crystal, space group, functional, result, measured
Tl2Ag2GeTe4, No. 13, vdW-DF-cx, theoretical density 7.56 g/cm³; decomposition energy (negative if stable) 44 meV atom⁻¹; density of states at the Fermi level 0.14 per eV per atom, -
HfZrC, No. 74, r2SCAN, theoretical density 9.20 g/cm³; decomposition energy (negative if stable) 11 meV atom⁻¹; cohesive energy E_c 7.31 eV/atom; density of states at the Fermi level 0.31 per eV per atom, -
Ba3V2O7, I4/mmm, r²SCAN+U, theoretical density 6.17 g/cm³; decomposition energy (negative if stable) 52 meV atom⁻¹, -
Li2SrSiS4, No. 121, r2SCAN, theoretical density 2.61 g/cm³; decomposition energy (negative if stable) -25 meV atom⁻¹; cohesive energy E_c 4.26 eV/atom, "density = 2.661 g/cm³ (tetragonal, X-ray density)"
Sc2GeTe4, No. 12, r²SCAN+rVV10, theoretical density 5.42 g/cm³; decomposition energy (negative if stable) 52 meV atom⁻¹; cohesive energy E_c 4.21 eV/atom, -
Sc3AlC2, No. 194, r2SCAN, theoretical density 3.14 g/cm³; decomposition energy (negative if stable) 178 meV atom⁻¹; cohesive energy E_c 5.63 eV/atom; density of states at the Fermi level 0.44 per eV per atom, -
La2RuN3, No. 71, r2SCAN, theoretical density 7.50 g/cm³; decomposition energy (negative if stable) -31 meV atom⁻¹; cohesive energy E_c 5.86 eV/atom; density of states at the Fermi level 0.03 per eV per atom, -
Ba2Ca2Sb2O, No. 139, r²SCAN+rVV10, theoretical density 4.86 g/cm³; decomposition energy (negative if stable) -50 meV atom⁻¹; cohesive energy E_c 4.39 eV/atom, -
Li7Ti5O12, No. 12, r2SCAN, theoretical density 3.71 g/cm³; decomposition energy (negative if stable) 12 meV atom⁻¹; cohesive energy E_c 5.72 eV/atom; density of states at the Fermi level 0.13 per eV per atom, -
CuAu2VTe4, No. 111, r²SCAN+rVV10, theoretical density 7.60 g/cm³; decomposition energy (negative if stable) 64 meV atom⁻¹; cohesive energy E_c 3.53 eV/atom, -
orthorhombic barium chloride, -, r2SCAN, theoretical density 3.89 g/cm³; decomposition energy (negative if stable) -2876 meV atom⁻¹; cohesive energy E_c 4.49 eV/atom, "density = 3.86 g/cm³ (anhydrous), cohesive energy = 312.1 kcal/mol (298 K)"
sigma-nickel diphosphate, -, r²SCAN+U, theoretical density 4.23 g/cm³; decomposition energy (negative if stable) -12 meV atom⁻¹, "Ni2P2O7 (β, C2/m): density = 4.1698 g/cm³ (single crystal, 853 K, X-ray density, high-temperature Weissenberg X-ray)"
Rb2GeBr6, No. 225, r²SCAN+rVV10, theoretical density 4.29 g/cm³; cohesive energy E_c 2.88 eV/atom, -
SrGa4O7, C2/c, r2SCAN, theoretical density 4.65 g/cm³; decomposition energy (negative if stable) 4 meV atom⁻¹; cohesive energy E_c 5.06 eV/atom, -
silicon monoselenide, No. 62, r²SCAN+rVV10, theoretical density 4.03 g/cm³; decomposition energy (negative if stable) 405 meV atom⁻¹; cohesive energy E_c 3.73 eV/atom, -
Au4In3Sn2Sb, No. 156, r²SCAN+rVV10, theoretical density 10.56 g/cm³; decomposition energy (negative if stable) 42 meV atom⁻¹; cohesive energy E_c 3.46 eV/atom; density of states at the Fermi level 0.35 per eV per atom, -
α-zinc pyrovanadate, -, r2SCAN, theoretical density 3.95 g/cm³; decomposition energy (negative if stable) -20 meV atom⁻¹; cohesive energy E_c 5.17 eV/atom, -
Pr2Pd3P4, No. 21, r2SCAN, theoretical density 7.22 g/cm³; decomposition energy (negative if stable) 23 meV atom⁻¹; density of states at the Fermi level 0.29 per eV per atom, -
ZnMoN2, No. 186, r2SCAN, theoretical density 7.49 g/cm³; decomposition energy (negative if stable) 8 meV atom⁻¹; cohesive energy E_c 4.60 eV/atom, -
HfZn, No. 221, r2SCAN, theoretical density 11.52 g/cm³; decomposition energy (negative if stable) 6 meV atom⁻¹; cohesive energy E_c 4.19 eV/atom; density of states at the Fermi level 0.23 per eV per atom, -
CuRuO4, No. 30, r2SCAN, theoretical density 6.34 g/cm³; decomposition energy (negative if stable) 35 meV atom⁻¹; cohesive energy E_c 4.44 eV/atom; density of states at the Fermi level 0.19 per eV per atom, -
CaTi2N3, Immm, r2SCAN, theoretical density 4.13 g/cm³; decomposition energy (negative if stable) 27 meV atom⁻¹; density of states at the Fermi level 0.42 per eV per atom, -
Sr2Se3, No. 2, r²SCAN+rVV10, theoretical density 4.61 g/cm³; decomposition energy (negative if stable) 112 meV atom⁻¹; cohesive energy E_c 4.20 eV/atom, -
CdAsP, No. 24, r2SCAN, theoretical density 5.07 g/cm³; decomposition energy (negative if stable) 30 meV atom⁻¹; cohesive energy E_c 2.59 eV/atom, -